Computed values

crystal  symmetry  case  method  energy of the cheapest swap of two unlike atoms [eV]
Fe8Co2Ge  C2/m  elements: metals  DFT-r2SCAN  -0.03
TiMnAs2  P-3m1, trigonal  -  DFT-r2SCAN  0.63
Mn4Co5Ga  R-3m, rhombohedral  elements: metals  DFT-r2SCAN  -0.14
Tl2ThTe3  P21/m  elements: metals  r2SCAN+rVV10  0.80